Simulation summary

r²SCAN run on (010)-oriented monoclinic Al6NbW surface (C2/m), 5.8 Å thin film finished: density of states N(E) averaged over approximately EF ± 0.2 eV = 0.316 states/eV per atom
HSE06 run on tetragonal AlNi2Ti2 (P4/mbm) finished: density of states N(E) averaged over approximately EF ± 0.2 eV = 0.401 states/eV per atom
LDA run on YbCu2Si2 (I4/mmm), (100) surface, 7.8 Å film finished: density of states N(E) averaged over approximately EF ± 0.2 eV = 0.355 states/eV per atom
TM run on InSnBi (P3m1) finished: density of states N(E) averaged over approximately EF ± 0.2 eV = 0.553 states/eV per atom, mean Fermi speed = 10.59 10⁵ m/s
GGA-PBEsol run on orthorhombic Au5Pd4 (Immm) finished: density of states N(E) averaged over approximately EF ± 0.2 eV = 0.598 states/eV per atom, Voigt–Reuss–Hill shear modulus = 46.68 GPa, modulus of elasticity (Hill average) = 129.4 GPa, Poisson's ratio from the Hill-averaged bulk and shear moduli = 0.386, polycrystalline P-wave velocity = 3.910 km/s, shear sound speed (polycrystalline) = 1.687 km/s
HSE06 run on Ca2LaGa6 (P6/mmm), (10-10) surface, 19.1 Å film finished: density of states N(E) averaged over approximately EF ± 0.2 eV = 0.534 states/eV per atom
HSE06 run on (10-10)-oriented hexagonal AgIn surface (P6/mmm), 8.2 Å thin film (remark: doubtful) finished: density of states N(E) averaged over approximately EF ± 0.2 eV = 0.284 states/eV per atom
LDA run on monoclinic Ba2Ga2Pd (C2/m) finished: density of states N(E) averaged over approximately EF ± 0.2 eV = 0.742 states/eV per atom